Computed values

Calculations on MoWS2Se2 (P-6m2, no. 187) (+3% biaxial strain in the (0001) plane, other dimensions held) with GFN1-xTB (tight binding) (remark: doubtful: it relaxed to a cell whose proportions differ from the given one's by over 8%) yield an energy relative to the unstrained structure of 19.08 meV atom⁻¹ and a mean in-plane stress σ∥ (positive = tensile) of 5.293 GPa.
Calculations on FeMnVTi (P4mm, no. 99) (at 10 GPa) with PBEsol yield an a-axis length of 2.843 angstrom, a lattice parameter c of 5.710 angstrom, a ρ of 7.540 g cm⁻³, a mean NN distance of 2.446 angstrom, a shortest bond length from Fe to its first coordination sphere of 2.456 angstrom and a largest Fe–ligand distance in the first coordination shell of 2.955 angstrom.
Calculations on Pt8GeSi3 (P2/m, no. 10) with PBEsol yield a bulk modulus K of 224 GPa.
Calculations on tsumoite (bismuth monotelluride) with PBE+D3(BJ) yield a single-crystal elastic constant C44 of 39.25 GPa and a Poisson's ratio νH in the Hill approximation of 0.248.